Calculated properties

When a single oxygen vacancy near the interface between (100)-oriented orthorhombic HfO2 and the amorphous SiO2 beneath it (0.7 Å into the orthorhombic HfO2 from interface 1) is calculated with HSE06 hybrid DFT (remark: one site in one model; a metastable level; the defect moves or rebonds away from this site; this method missed its lab check), the position of the +2/+1 level above the valence-band top of orthorhombic HfO2 is 5.62 eV.